## a free-standing (100) film of 6 cation layers cut from antipolar orthorhombic (Pbca) ZrO2, indexed on a 10.1 × 5.3 × 5.1 Å cell, in-plane lattice relaxed, with areas as cut, bare
r2SCAN+rVV10 results
remark: not checked against measurements
mean cation–O bond length for 2-coordinate O at the surface: 1.98 Å
average Bader charge of 2-fold coordinated surface O: -1.22 e
mean cation–O bond length for 4-coordinate O at the surface: 2.23 Å
average Bader charge of 4-fold coordinated surface O: -1.38 e

## a free-standing (010) film of 6 cation layers cut from monoclinic (P21/c) Hf0.5Zr0.5O2, Hf and Zr in alternate planes, in-plane lattice relaxed, with areas as cut, bare
r2SCAN+rVV10 results
remark: not checked against measurements
average bond length of 2-fold coordinated O at the surface with the lower vacuum level: 1.98 Å
mean Bader (AIM) charge per O atom bonded to 2 cations at the face whose vacuum level lies lower: -1.24 e
average bond length of 4-fold coordinated O at the surface with the lower vacuum level: 2.22 Å
mean Bader (AIM) charge per O atom bonded to 4 cations at the face whose vacuum level lies lower: -1.37 e

## slab model of the orthorhombic Pca21 HfO₂ (101) surface (free-standing, 8 cation layers), polarization axis c, -3% applied biaxial strain, 1 OH⁻ bound to the positively poled surface and as many H⁺ to the negatively poled one per 34 Å² cell
r2SCAN+rVV10 results
remark: not checked against measurements
average bond length of 2-fold coordinated O at the negative polar surface: 1.96 Å
avg. O Bader charge (bound to 2 cations, negative polar face): -1.25 e
average bond length of 3-fold coordinated O at the negative polar surface: 2.11 Å
avg. O Bader charge (bound to 3 cations, negative polar face): -1.31 e
avg. OH–cation bond length (CN 2, negative polar face): 2.19 Å
mean Bader charge of μ_2-OH on the face at the negative end of the polarization: -0.69 e